Computed values

[(RPA+rSE)@PBEsol//r2SCAN+rVV10] originally bare (1-102) face of alpha-Al2O3 with 1.6 oxygen atoms removed per square nanometer and 2 Cl put in place of each, reaction O(surface) + 2 HCl(g) → 2 Cl(surface) + H2O(g), in-plane supercell area: 1.22 nm2 (remark: not checked against measurements; a rebuilt layer, which a real surface needn't reach): mean reaction energy (from zero up to this coverage) = -1.09 eV
[r2SCAN+rVV10] S adsorbed on clean Si(100)-p(2×2) with tilted dimers, 6.8 atoms/nm², reaction S(g) → S(surface), in-plane supercell area: 1.18 nm2 (remark: this method missed its lab check on metals; a rebuilt layer, which a real surface needn't reach): mean reaction energy (from zero up to this coverage) = -4.93 eV
[HSE06//r2SCAN+rVV10] GaN(0001) with every outermost Ga singly capped (OH:H2O = 3:1), following OH → Br ligand exchange at 5.7 nm⁻², reaction OH(surface) + HBr(g) → Br(surface) + H2O(g), in-plane supercell area: 1.05 nm2 (remark: not checked against measurements; a rebuilt layer, which a real surface needn't reach; the polar slab has an unscreened field; the starting surface has a lower form): mean reaction energy (from zero up to this coverage) = -0.65 eV, mean reaction energy (from 2.9 per nm² up to this coverage) = -0.58 eV
[rev-vdW-DF2//r2SCAN+rVV10] reconstructed C54 TiSi2(001) slab with 5.1 O per nm² adsorbed, reaction H2O(g) → O(surface) + H2(g), in-plane supercell area: 1.57 nm2 (remark: not checked against measurements; a rebuilt layer, which a real surface needn't reach): mean reaction energy (from zero up to this coverage) = -1.63 eV
[r2SCAN+rVV10] F-substituted rutile SnO2(110) (initially bare, 7.0 O/nm² replaced, 2 F per O), reaction O(surface) + F2(g) → 2 F(surface) + 1/2 O2(g), in-plane supercell area: 1.29 nm2 (remark: not checked against measurements; a rebuilt layer, which a real surface needn't reach; sensitive to the slab's thickness): mean reaction energy (from zero up to this coverage) = -4.49 eV
[r2SCAN+rVV10] O-adsorbed Au(111) (θ = 20.6 O/nm², initially adsorbate-free surface), reaction O(g) → O(surface), in-plane supercell area: 0.87 nm2 (remark: this method missed its lab check; a rebuilt layer, which a real surface needn't reach): mean reaction energy (from zero up to this coverage) = -3.01 eV
[RPBE//r2SCAN+rVV10] initially bare Mo(211), after adsorbing 4.1 N per nm², reaction N(g) → N(surface), 0.97 nm² cell (remark: r2SCAN+rVV10 missed its lab check; a rebuilt layer, which a real surface needn't reach; r2SCAN+rVV10's magnetism here may be an artefact): mean reaction energy (from zero up to this coverage) = -6.24 eV
[r2SCAN+rVV10] Ge(110), each top Ge atom capped by one H, after adsorption of 8.8 H nm⁻², reaction H(g) → H(surface), in-plane supercell area: 1.36 nm2 (remark: this method missed its lab check on metals; a rebuilt layer, which a real surface needn't reach): mean reaction energy (from zero up to this coverage) = -2.14 eV
[RPBE//r2SCAN+rVV10] F-exchanged β-Si3N4(10-10) (initially 4.5 NH2 and 4.5 NH per nm², 3.0 NH2 per nm² replaced by F), reaction NH2(surface) + HF(g) → F(surface) + NH3(g), in-plane supercell area: 1.32 nm2 (remark: not checked against measurements): mean reaction energy (from zero up to this coverage) = -1.14 eV, mean reaction energy (from 1.5 per nm² up to this coverage) = -1.09 eV
[r2SCAN+rVV10] diamond(100)-(2×1), with one H on each dimer atom, after replacing 1.0 H per nm² by Br, reaction H(surface) + HBr(g) → Br(surface) + H2(g), in-plane supercell area: 1.01 nm2 (remark: this method missed its lab check on metals): mean reaction energy (from zero up to this coverage) = 0.52 eV
[RPBE//r2SCAN+rVV10] tetragonal SrTiO3(001) with a TiO2 top layer, originally bare, after O-to-Br substitution of 0.8 O per nm² at 2 Br per replaced O, reaction O(surface) + 2 HBr(g) → 2 Br(surface) + H2O(g), in-plane supercell area: 1.21 nm2 (remark: not checked against measurements): mean reaction energy (from zero up to this coverage) = -1.59 eV
[HSE06//r2SCAN+rVV10] H-saturated 4H-SiC(000-1) (one H on each topmost C) after 8.1 H/nm² of adsorption, reaction H(g) → H(surface), in-plane supercell area: 0.98 nm2 (remark: r2SCAN+rVV10 missed its lab check on metals; a rebuilt layer, which a real surface needn't reach; on the hexagonally stacked one of this polytype's two terraces): mean reaction energy (from zero up to this coverage) = -2.11 eV
[rev-vdW-DF2//r2SCAN+rVV10] hydroxylated m-ZrO2 (001) surface, bridging OH density 7.5 nm⁻², following replacement of 0.9 OH nm⁻² by F, reaction OH(surface) + 1/2 F2(g) → F(surface) + 1/2 O2(g) + 1/2 H2(g), in-plane supercell area: 1.07 nm2 (remark: not checked against measurements): mean reaction energy (from zero up to this coverage) = -0.75 eV
[rev-vdW-DF2//r2SCAN+rVV10] O-adsorbed Ta(110) (θ = 26.1 O/nm², initially adsorbate-free surface), reaction 1/2 O2(g) → O(surface), in-plane supercell area: 0.92 nm2 (remark: r2SCAN+rVV10 missed its lab check; a rebuilt layer, which a real surface needn't reach): mean reaction energy (from zero up to this coverage) = -4.39 eV, mean reaction energy (from 19.6 per nm² up to this coverage) = -3.71 eV
[r2SCAN+rVV10] W(110), with half a layer of O in threefold hollows (2×1), after adsorbing 14.2 Cl per nm², reaction HCl(g) → Cl(surface) + 1/2 H2(g), 1.13 nm² cell (remark: this method missed its lab check; a rebuilt layer, which a real surface needn't reach): mean reaction energy (from zero up to this coverage) = -0.62 eV
[r2SCAN+rVV10] initially bare rutile GeO2(110), after replacing 1.9 O per nm² by S, reaction O(surface) + 1/2 S2(g) → S(surface) + 1/2 O2(g), in-plane supercell area: 1.07 nm2 (remark: not checked against measurements; sensitive to the slab's thickness): mean reaction energy (from zero up to this coverage) = 1.71 eV